Calculated properties

| crystal | space group | system | functional | remark | result |
|---|---|---|---|---|---|
| LiSbF6 | Fm-3m | - | PET-MAD-S 1.6 (machine-learned potential) | - | lowest optical-branch frequency at the BZ center (negative for an imaginary mode) -66.06 cm-1 |
| potassium sodium indium iodide K2NaInI4 | P2/m, monoclinic | uniaxially strained by -0.75% along [010] | PBEsol | - | ε_s 8.8 |
| lanthanum rhodium arsenide LaRhAs | I41md, tetragonal | (001) plane strained biaxially by -1.5% | HSE06 | - | average DOS within approximately ±0.2 eV of the Fermi level 0.376 states/eV per atom; total energy per atom referenced to zero strain 3.522 meV per atom; avg. in-plane stress (+ = tension) -1.737 GPa |
| zirconium niobium nitride ZrNb2N | P4/nmm, tetragonal | - | LAK | doubtful: it includes the strain energy of another functional's geometry | formation energy from the elements -0.87 eV atom⁻¹ |
| ordered TiSi0.5Ge0.5 | Amm2, orthorhombic | - | PBEsol | - | intrinsic resistivity at 300 K 21.1 micro-ohm cm |
| scandium titanium oxide Sc2TiO | P63/mmc, hexagonal | - | PBEsol | - | atomic volume 15.5 Å³ per atom |
| Ti8Fe2ZnCd | I4/mmm | +1.5% uniaxial strain along [001] | HISS | - | average DOS within approximately ±0.4 eV of the Fermi level 0.471 states/eV per atom; total energy per atom referenced to zero strain 0.867 meV per atom; σ (uniaxial, tension positive) 1.327 GPa |
| K4H2ClBr | P2/m | -1.5% biaxial strain in the (001) plane | r²SCAN | - | lowest optical-branch frequency at the BZ center (negative for an imaginary mode) 58.01 cm-1 |
| Ta6O | C2/m | -2.4% biaxial strain in the (001) plane | r²SCAN | - | atomic volume 15.9 Å³ per atom |
| Cd4MgSeTe4 | I-4m2, tetragonal | - | HSE06 | - | formation energy from the elements -0.71 eV atom⁻¹ |
| beta-Sn | I41/amd, tetragonal | uniaxially strained by +0.5% along [100] | MS-B86bl | - | average DOS within approximately ±0.2 eV of the Fermi level 0.467 states/eV per atom; Fermi-surface average of v_F 12.97 10⁵ m/s |
| molybdenum tungsten nitride MoW2N3 | R32, rhombohedral | - | PBEsol | - | atomic volume 10.0 Å³ per atom |